compound, functional, phonon resistivity ρ_ph perpendicular to c at T = 300 K [μΩ-cm], phonon resistivity ρ_ph parallel to c at T = 300 K [μΩ-cm], total EPC strength λ, 300 K electron mean free path [nm], measured
ε-ditungsten carbide, r²SCAN, 48.00, 45.93, 1.155, 2.268, W2C (phase not stated): resistivity 80 μΩ cm; W2C (α): resistivity 80 μΩ cm (298 K)